Mg4Ag5Bi (P4/mmm), (110) surface, 4.8 Å film
functional: HISS
remark: doubtful: it includes the strain energy of another functional's geometry
E_surf: 0.7 J/m²

orthorhombic calcium niobium nitride Ca2NbN3 (#36), V_{Ca} (q = 0) center, 36-atom cell, chemical potentials of the pure elements
functional: r²SCAN+rVV10
remark: doubtful: it includes the strain energy of another functional's geometry
E_f: 7.2 eV

Hf4C3S (R-3m), neutral O interstitial, 32-atom cell
functional: HSE12s
density of states within about 0.4 eV of the Fermi energy: 0.154 states/eV per atom

tetragonal MgMo4Ir5 intermetallic (#123), (110) surface, 3.9 Å thick layer
functional: DFT-r2SCAN
E_surf: 3.0 J/m²

perovskite ZnGeO3 (#62), Pb_{Ge} center, 1/8 substitution
functional: DFT-r2SCAN
computed widest band gap in the vicinity of the Fermi level: 2.104 eV
computed HOMO-LUMO gap: 2.104 eV

monoclinic ordered Hf0.5Ti0.5Se1.5Te0.5 (#11), vanadium-on-titanium substitution, 1/4 substitution
functional: HSEsol
cell spin magnetic moment: 1.938 μB
maximum local spin moment: 1.914 μB

monoclinic molybdenum bromide MoBr4 (#12)
functional: PBEsol+DMFT
computed band gap Eg: 0.0 eV

D03 Cu3Al, Zn_{Cu} center (next to 8 Cu), 1/24 substitution
functional: DFT-HSE06
remark: doubtful: the k-mesh, or the interpolation on it, may be too coarse
density of states within about 0.4 eV of the Fermi energy: 0.230 states/eV per atom

monoclinic ruthenium selenide RuSe2 (#12), nanosheet, 1-layer
functional: HSE06+D3(BJ)
remark: doubtful: this k-mesh is coarse for a metal
EA: 4.3 eV

trigonal ordered Mg0.5Cd0.5S0.5Se0.5 (#156), As_{S} center (next to 3 Cd and 1 Mg), 1/8 substitution
functional: PET-OMat-S (machine-learned potential)
ΔE_sub: 2.1 eV

triclinic LaY2Ni2Au2 intermetallic (#2)
functional: DFT-r2SCAN
avg. distance from Y to its 8 NNs: 3.039 Å

monoclinic ordered Mo0.25W0.75Te2 (#6)
functional: HSE06+D3(BJ)
density of states within about 0.4 eV of the Fermi energy: 0.188 states/eV per atom

monoclinic Mg2YGa4 intermetallic (#15), (001) surface, 11.5 Å thick layer
functional: DFT-PBEsol
avg. NN distance rNN: 2.633 Å
geometric slab thickness excluding atomic radii: 10.84 Å
shortest interatomic distance: 2.454 Å

tetragonal IrPtNi2Al4 intermetallic (#107), (100) surface, 4.1 Å thick layer
functional: DFT-PBEsol
E_surf: 1.9 J/m²

orthorhombic nickel silicide Ni5Si(010) surface (#65), 15.3 Å thick layer
functional: DFT-PBEsol
avg. NN distance rNN: 2.397 Å
geometric slab thickness excluding atomic radii: 13.46 Å
shortest interatomic distance: 2.364 Å

orthorhombic TiMoPt2Al4 intermetallic (#25)
functional: DFT-HSE06
computed band gap Eg: 0.0 eV

AuCuInSn3 (P3m1), As substituting for Sn (site 4 of 6), 1 in 18
functional: HSE12s
density of states within about 0.4 eV of the Fermi energy: 0.347 states/eV per atom

orthorhombic ordered Sc0.6Ga0.2Al0.2N(010) surface (#44), 6.6 Å thick layer
functional: DFT-HSE06
computed direct band gap: 2.013 eV

HfSn3S2Se6 (P2/m), P substituting for S, 1 in 4
functional: HSEsol
computed HOMO-LUMO gap: 0.149 eV
cell spin magnetic moment: 0.999 μB
maximum local spin moment: 0.301 μB

monoclinic tantalum niobium oxide TaNbO5 (#5), F_{O} center (site 1 of 6), 1/30 substitution
functional: v2-sregTM
cell spin magnetic moment: 1.018 μB
maximum local spin moment: 0.578 μB

hexagonal TaNb6C2N5 (#187), Pb_{Nb} center (site 1 of 3), with 16.7% lead
functional: DFT-r2SCAN
density of states within about 0.4 eV of the Fermi energy: 0.377 states/eV per atom

tetragonal strontium germanide SrGe3 (#139), Si_{Ge} center (site 2 of 2), 1/24 substitution
functional: DFT-r2SCAN
ΔE_sub: 0.3 eV

rhombohedral ZnInAsTe(11-20) surface (#160), 4.3 Å thick layer
functional: r²SCAN+rVV10
computed direct band gap: 2.136 eV

monoclinic Ru2Co3Ni intermetallic (#6)
functional: DFT (LDA)
density of states within about 0.4 eV of the Fermi energy: 1.384 states/eV per atom
spin polarization near the Fermi level: -9.74 %
maximum local spin moment: 1.574 μB